Calculated properties

Crystal	Space group	System	Functional	Result
PbGeSe3	P3m1	+1.5% biaxial strain in the (0001) plane	DFT (PBE)	density of electronic states g(E) within roughly 0.2 eV on either side of the Fermi level 0.460 states/eV per atom
RbAgO	I4/mmm	-	DFT (r2SCAN)	theoretical band gap E_g 1.83 eV